Computed values

compound & symmetry & system & theory & remark & interstitial Ca migration barrier along the lowest-energy path [eV] \\
\hline
SnCa$_{6}$O$_{8}$ & Fm$\bar{3}$m, No. 225 & ion: Ca, by: interstitial, directions: 1 & r2SCAN (on a learned potential's structures, which DFT didn't relax again where its forces were small, with any size correction from that potential's own relaxations) & here with no correction for the supercell's size & 2.60 \\